Calculated properties

α-cristobalite SiO2(101) surface with 4.9 single silanol groups per nm², band of the O-H stretch of hydrogen-bonded OH bonded to Si (the 3rd highest in wavenumber of 3 such; one mode per cell) at the reacting site after the step O-H* + Si(nPr)(OMe)3 → O-Si(OMe)3* + C3H8, 1.6 nm² per periodic cell; rev-vdW-DF2 (remark: not checked against measurements; the product may have lower forms); infrared intensity (per cell, field normal to the surface) 270 km/mol